Within LAK on r2SCAN geometries, an O atom (bonded to 3 In at 2.00 to 2.12 Å) in a-InZnO (In:Zn = 5:1) (defect-free, quenched sample 6) (remark: such values missed their lab check; a learned potential made the glass) is found to have a quadrupole coupling C_Q of ¹⁷O of 3.29 MHz.
Cr on Al's site in wurtzite AlN (space group P63mc) (charge +2, spin 1/2, about Cs symmetry, nucleus: Al with 4 N at 1.87 to 1.97 Å, 3.12 Å from the atom with the most spin, mean of 2 alike) was studied in r2SCAN on HSE06 geometries, where its quadrupole coupling eQVzz/h of ²⁷Al equals 7.85 MHz and its net spin on the atom (in its Voronoi cell) equals 0.005 electrons.
Within HSE06, H_i close to the Si(001)–SiO2 boundary (1.2 Å into the Si from interface 1, bonded to 2 Si at charge +1, bonded to 1 Si at charge -1) (remark: one site in one model; a metastable level; this method missed its lab check; includes rebonding) is found to have a vertical level above valence band of Si (charge +1 to 0) of 1.18 eV, a relaxation energy after the vertical transition (charge +1 to 0) of 0.40 eV, a vertical level above valence band of Si (charge 0 to +1) of 0.13 eV, a relaxation energy after the vertical transition (charge 0 to +1) of 0.65 eV and a mass-weighted displacement ΔQ between the charge states (+1/0) of 4.6 amu^½ Å.
Within LAK on r2SCAN geometries, GaN (P63mc) with Cl on 6.25% of the N sites (2.7×10²¹ cm⁻³) (periodic array of neutral dopants, at the undoped r2SCAN lattice, no spin-orbit coupling) (remark: not checked against measurements; the structure may be peculiar to so small a cell) is found to have a theoretical mean energy of the impurity band in the gap (above the valence band edge) of 2.57 eV, a theoretical bottom of the impurity band in the gap (above the valence band edge) of 1.74 eV, a theoretical top of the impurity band in the gap (above the valence band edge) of 2.90 eV, a filling of the impurity band in the gap of 100 %, a share on Cl of the impurity band in the gap of 1 % and a share on Cl's neighbors of the impurity band in the gap of 45 %.
GeH2F–SiH3 + H2O (aqueous Ge–Si cleavage, SiGe cluster model) (3 further explicit waters, in pure water, direct path with no adduct) was studied in ωB97M-V/C-PCM//B3LYP-D4 (remark: this method missed its lab check), where its Gibbs energy of the reactant complex relative to the separated reactants (25 °C) equals 16.4 kJ/mol, its Gibbs energy of the transition state relative to the separated reactants (Ge-O forms, Ge-Si breaks and 3 H transfers, 25 °C) equals 178.7 kJ/mol and its Gibbs energy of the product complex relative to the separated reactants (25 °C) equals 0.5 kJ/mol.
Within ωB97X-D3(BJ), the transition state for the gas-phase protolysis reaction CrO2Cl2 + H2O2 → CrO2(OOH)Cl + HCl (singlet path) is found to have a H-Cl distance (forming bond) of 1.70 Å and a H-Cl Mayer bond order (forming bond) of 0.37.
Within r2SCAN ΔSCF on r2SCAN+rVV10 geometries, a Cl atom (bonded to B, and to Ge of the surface) of intact adsorbed BCl3 on p(2×2) asymmetric-dimer reconstruction of clean Ge(100) (coverage 0.78 per nm²) (remark: its lab check passed, but had no case like this; partly dissociated, with a bond stretched by over 18%; at best metastable, as a reacted form is lower) is found to have a core-level Cl 2p3/2 binding energy (from the vacuum level of the adsorbate-free surface, calibrated to one measured line) of 203.55 eV.
GaSb:Cd (F-43m, N_Cd = 2.7×10²⁰ cm⁻³, 1.56% of Ga sites) (periodic array of neutral dopants, at the undoped r2SCAN+rVV10 lattice, no spin-orbit coupling) was studied in r2SCAN (remark: not checked against measurements), where its Fermi level below the valence band edge (undoped host with as many holes in rigid bands) equals 0.163 eV and its density of states at the Fermi level (undoped host with as many holes in rigid bands) equals 2.6e+21 per eV per cm³.
The band of the O-H stretch of OH bonded to Si (2 modes per cell) at the reacting site before the step O-SiMe3* + AlCl3 → O-AlCl2* + SiMe3Cl (earlier: SiMe3(NMe2) binds at O-H and loses NMe2 as HNMe2) on α-cristobalite SiO2(101) slab bearing 4.9 single silanols (≡Si-OH) per square nanometer of surface (1.6 nm² cell) was studied in r2SCAN+rVV10 (remark: such values missed their lab check in r2SCAN+rVV10), where its harmonic wavenumber (intensity-weighted mean) equals 3782 cm-1, its anharmonic wavenumber (Morse estimate) equals 3593 cm-1 and its harmonic wavenumber with D in place of H equals 2754 cm-1.
Within LC-ωPBE-D3(BJ)/SMD//B3LYP-D4, the aqueous cleavage of the Si-O bond of Si-OH at a corner of the cube Si8O12, whose other corners bear H (a cluster model of SiO2) by HF (3 further explicit waters, etchant at 1 mol/L, associative path) (remark: this method missed its lab check) is found to have a Gibbs energy barrier at 25 °C (largest rise from the reactants or any minimum reached first) of 62.9 kJ/mol and a log10 of the Eyring rate per bond in s⁻¹ (25 °C, 1 mol/L of etchant) of 1.8.
Within r2SCAN, LiIr3 (space group #44) (remark: not checked against measurements) is found to have a share of the projected density of states at the Fermi level (Li s orbitals) of 1 %, a share of the projected density of states at the Fermi level (Li p orbitals) of 1 %, a share of the projected density of states at the Fermi level (Ir s orbitals) of 3 %, a share of the projected density of states at the Fermi level (Ir p orbitals) of 4 % and a share of the projected density of states at the Fermi level (Ir d orbitals) of 90 %.
Within transition-state theory with Eckart tunneling on r2SCAN-D4//ωB97X-D3(BJ), the gas-phase formation of PH2SiH3 and HN(CH3)2 from SiH3N(CH3)2 and PH3 by protonolysis (remark: the same calculation in ωB97M-V missed its lab check on rates) is found to have a log10 of the rate constant in cm³ molecule⁻¹ s⁻¹ (100 °C, high-pressure limit) of -30.8, a log10 of the rate constant in cm³ molecule⁻¹ s⁻¹ (200 °C, high-pressure limit) of -27.1, a log10 of the rate constant in cm³ molecule⁻¹ s⁻¹ (300 °C, high-pressure limit) of -24.8 and a log10 of the rate constant in cm³ molecule⁻¹ s⁻¹ (400 °C, high-pressure limit) of -23.1.
Within RPBE on r2SCAN geometries, Ti on Ta's site in TaN (space group P-62m) (the lowest of the inequivalent sites) (remark: not checked against measurements; may not be converged with the cell's size) is found to have a solution energy (against bulk Ti and bulk Ta) of -1.37 eV.
The metal atom (of those within 4 Å) whose 1s level changes most at interstitial H (charge +1) in low-density amorphous InGaZnO4 (5.53 g/cm³) was studied in r2SCAN ΔSCF (remark: not checked against measurements; a learned potential made the glass; some sites include a lasting rearrangement of the glass), where its scatter (1σ) of the core-level Ga 2p binding-energy shift (over 12 sites where that is Ga) equals 0.27 eV and its scatter (1σ) of the core-level In 3d binding-energy shift (over 12 sites where that is In) equals 0.31 eV.
Within binary-encounter-Bethe (BEB) theory on G0W0 levels//ωB97X-D3(BJ), gaseous FeCpEt(CO) (name: carbonyl(cyclopentadienyl)(ethyl)iron) (remark: not checked against measurements; a ground state's spin is unsure) is found to have a total electron-impact ionization cross section at 8 eV of 0.125 Å², a total electron-impact ionization cross section at 10 eV of 0.900 Å², a total electron-impact ionization cross section at 12 eV of 1.96 Å², a total electron-impact ionization cross section at 15 eV of 4.10 Å², a total electron-impact ionization cross section at 20 eV of 9.07 Å² and a total electron-impact ionization cross section at 30 eV of 16.7 Å².
Within rev-vdW-DF2 on r2SCAN+rVV10 geometries, the reaction Si-O + CH3OH → Si-OCH3 + H-O of one molecule with one Si-O bond in Si28B6P4O75 model of BPSG with three B and two P for every 14 Si (at one 1.61 Å bond picked as typical, with the attacked Si bonded to 4 O, and the leaving O to 2 Si at an angle of 137° to the bond) (remark: not checked against measurements; the glass is a bond-switching model) is found to have an energy of the molecule beside the bond before it reacts (relative to the free gas and the empty glass) of 0.25 eV.